{"compound": "reaction Ru(dmbd)(CO)3* → Ru(CH3C(CH)C(CH2)CH3)(CO)3* + H* on Ru(0001) precovered with 3.8 NH per nm²", "system": "1.59 nm² cell, dmbd: 2,3-dimethylbutadiene", "method": "rev-vdW-DF2", "remark": "DFT didn't follow the whole path", "C–H distance in the transition state, breaking bond [Å]": 1.61, "magnitude of the TS imaginary frequency with the slab atoms held fixed [1/cm]": 863, "net Bader charge of the adsorbate at the transition state [e]": -1.43, "zero-point energy correction to the forward activation energy [eV]": -0.25}
{"compound": "surface reaction CH2N_ads → HCN_ads + H_ads on single-crystal Mo(111)", "method": "rev-vdW-DF2", "C–H distance in the transition state, breaking bond [Å]": 1.44, "magnitude of the TS imaginary frequency with the slab atoms held fixed [1/cm]": 965, "net Bader charge of the adsorbate at the transition state [e]": -1.49, "zero-point energy correction to the forward activation energy [eV]": -0.17}